PET-OMat-S (machine-learned potential) gives a sheet of Hf2TiSe6 (+2% uniaxial strain along a shortest lattice vector, other dimensions held) a strain energy of 3.119 meV atom⁻¹ and a 2D uniaxial stress σ (positive in tension) of 1.246 N/m.
SevenNet-l3i5+D3(BJ) (machine-learned potential) gives YCs2AsSe [P-6m2, hexagonal] ((0001) in-plane biaxial strain of +2%, no out-of-plane cell relaxation) a strain energy of 7.872 meV atom⁻¹ and an average in-plane stress (σxx + σyy)/2 (tensile > 0) of 1.347 GPa.
LAK gives ZnTe [F-43m] (-1% biaxial strain in the (001) plane) a strain energy of 0.947 meV atom⁻¹ and an average in-plane stress (σxx + σyy)/2 (tensile > 0) of -0.625 GPa.
PET-OMat-S (machine-learned potential) predicts that HfZrMo4N6 [R3] (-1.6% biaxial strain in the (0001) plane) has a strain energy of 8.075 meV atom⁻¹ and an average in-plane stress (σxx + σyy)/2 (tensile > 0) of -7.870 GPa.
PET-MAD-S 1.6 (machine-learned potential) gives LaAgTa2O7 [I-4m2] (-2% uniaxial strain along [110]) a strain energy of 2.917 meV atom⁻¹ and a longitudinal stress in uniaxial tension (+) or compression (−) of -2.983 GPa.
PET-OMat-S (machine-learned potential) gives Ga3AlN4 [P3m1] (+2.4% biaxial strain in the (10-10) plane) a strain energy of 14.95 meV atom⁻¹ and an average in-plane stress (σxx + σyy)/2 (tensile > 0) of 8.435 GPa.
DFT-PBE predicts that zirconium silicon sulfide [P4/nmm, tetragonal] (uniaxial strain ε = +1.6% along [100]) has a strain energy of 2.821 meV atom⁻¹ and a longitudinal stress in uniaxial tension (+) or compression (−) of 3.344 GPa.
DFT-PBEsol gives ordered Hf0.5Ti0.5O2 [P2_1/c, monoclinic] (uniaxial strain ε = -2% along [100]) a strain energy of 2.538 meV atom⁻¹ and a longitudinal stress in uniaxial tension (+) or compression (−) of -3.530 GPa.
PET-OMat-S (machine-learned potential) gives IrO2 [P42/mnm] (-3% uniaxial strain along [001]) a strain energy of 12.63 meV atom⁻¹ and a longitudinal stress in uniaxial tension (+) or compression (−) of -12.36 GPa.
DFT-PBEsol predicts that α-PbO2 [Pbcn] (+2% biaxial strain in the (100) plane) has a strain energy of 2.884 meV atom⁻¹ and an average in-plane stress (σxx + σyy)/2 (tensile > 0) of 1.868 GPa.
PBE+rVV10L gives hexagonal boron nitride ((0001) biaxial strain, ε = -3%) a strain energy of 59.37 meV atom⁻¹ and an average in-plane stress (σxx + σyy)/2 (tensile > 0) of -36.07 GPa.
PBE+D3(BJ) gives Al2NP [R3m, rhombohedral] ((0001) biaxial strain, ε = +0.75%) a strain energy of 1.138 meV atom⁻¹ and an average in-plane stress (σxx + σyy)/2 (tensile > 0) of 1.678 GPa.
EAM (force field) gives WFe7 [Im-3m, cubic] (+0.75% shear deformation between [110] and [001]) a strain energy of 0.276 meV atom⁻¹ and a shearing stress (τ) of 0.977 GPa.
DFT-PBEsol predicts that ordered Hf0.5Zr0.5O2 [Pmmn, orthorhombic] ((001) in-plane biaxial strain of +2%, no out-of-plane cell relaxation) has a strain energy of 15.51 meV atom⁻¹ and an average in-plane stress (σxx + σyy)/2 (tensile > 0) of 11.39 GPa.
DFT-PBEsol gives In3P2As [Pmm2, orthorhombic] ((001) biaxial strain, ε = -1%) a strain energy of 1.425 meV atom⁻¹ and an average in-plane stress (σxx + σyy)/2 (tensile > 0) of -0.865 GPa.
PBE+D3(BJ) gives wurtzite MgO [P63mc] (-1.6% uniaxial strain along [1-100]) a strain energy of 1.093 meV atom⁻¹ and a longitudinal stress in uniaxial tension (+) or compression (−) of -1.694 GPa.
DFT-PBEsol gives ordered SnS1.5Se0.5 [Imm2, orthorhombic] (uniaxial strain ε = +2.4% along [100]) a strain energy of 2.539 meV atom⁻¹ and a longitudinal stress in uniaxial tension (+) or compression (−) of 1.522 GPa.
MEAM (force field) gives titanium nitride (uniaxial strain ε = +0.75% along [111]) a strain energy of 0.767 meV atom⁻¹ and a longitudinal stress in uniaxial tension (+) or compression (−) of 3.432 GPa.
MACE-MPA-0 (machine-learned potential) predicts that Mn2CdTe3 [P3m1, trigonal] (+2% [0001] uniaxial strain, lateral dimensions fixed) has a strain energy of 1.765 meV atom⁻¹ and a longitudinal stress in uniaxial tension (+) or compression (−) of 1.117 GPa.
DFT (r2SCAN) gives TiSiC2 [P3m1, trigonal] ((0001) in-plane biaxial strain of +2%, no out-of-plane cell relaxation) a strain energy of 12.95 meV atom⁻¹ and an average in-plane stress (σxx + σyy)/2 (tensile > 0) of 8.494 GPa.
DFT-PBEsol predicts that In4Ga2As3Sb3 [C2] (+1.2% uniaxial strain along [001]) has a strain energy of 0.614 meV atom⁻¹ and a longitudinal stress in uniaxial tension (+) or compression (−) of 0.585 GPa.
DFT-PBEsol gives CuAu-ordered Ga0.5Al0.5N ((110) in-plane biaxial strain of +3%, no out-of-plane cell relaxation) a strain energy of 24.43 meV atom⁻¹ and an average in-plane stress (σxx + σyy)/2 (tensile > 0) of 11.42 GPa.
PET-MAD-S 1.6 (machine-learned potential) predicts that AlNiZr [P-62m, hexagonal] ((11-20) biaxial strain, ε = +1%) has a strain energy of 1.960 meV atom⁻¹ and an average in-plane stress (σxx + σyy)/2 (tensile > 0) of 1.989 GPa.
GFN1-xTB (tight binding) gives Sn5Ge3 [P-43m] (+1.2% biaxial strain in the (001) plane) a strain energy of 1.780 meV atom⁻¹ and an average in-plane stress (σxx + σyy)/2 (tensile > 0) of 0.771 GPa.